DFT-r2SCAN predicts that orthorhombic Sr2Ga2Te5 (Pna21) has a heat of formation of -1.11 eV/atom. r2SCAN+rVV10 predicts that orthorhombic VCu3P2 (Pmc21) has a heat of formation of -0.22 eV/atom. r2SCAN+rVV10 gives rhombohedral Ag2Ge2RuS5 (R-3m) a heat of formation of -0.19 eV/atom. r2SCAN+rVV10 gives monoclinic YNiTiS5 (C2/m) a heat of formation of -1.40 eV/atom. r2SCAN+U gives Y2Mn2O5 (P-4m2) a heat of formation of -2.90 eV/atom. DFT-r2SCAN gives tetragonal MnInAl2 (I4/mmm) a heat of formation of 0.00 eV/atom. DFT-r2SCAN predicts that triclinic Cu5C2S (P1) has a heat of formation of -0.02 eV/atom. r2SCAN+rVV10 gives monoclinic Al2HfTe5 (C2/m) a heat of formation of -0.67 eV/atom. r2SCAN+U predicts that BaNi2Cl6 (P21/c) has a heat of formation of -1.64 eV/atom. r2SCAN+rVV10 gives triclinic SmPtGeBr7 (P-1) a heat of formation of -1.15 eV/atom. r2SCAN+U gives monoclinic V2MoO5 (C2/c) a heat of formation of -2.31 eV/atom. r2SCAN+rVV10 predicts that Zn3O(Se2)(TeO3) (P213) has a heat of formation of -0.96 eV/atom. DFT-r2SCAN gives tetragonal Fe5Co6Si4 (P-4m2) a heat of formation of -0.34 eV/atom. DFT-r2SCAN predicts that triclinic SrHf2O5 (P1) has a heat of formation of -3.67 eV/atom. DFT-r2SCAN predicts that orthorhombic Na2BaBeI6 (Cmc21) has a heat of formation of -1.38 eV/atom. r2SCAN+U predicts that trigonal Mo4TcO14 (P3m1) has a heat of formation of -1.83 eV/atom.